First-principles data

With PBE, we obtain for rhombohedral CMoNNb [#160] a density of states within about 0.4 eV of the Fermi energy of 0.422 states/eV per atom.